DFT results

According to HSE06, Fe5Pt4Co (P4/mmm) has an E_f of -0.5 eV atom⁻¹.
According to SevenNet-l3i5+D3(BJ) (machine-learned potential), Na2Bi2O2SSe (P4mm) has an E_f of -1.0 eV atom⁻¹.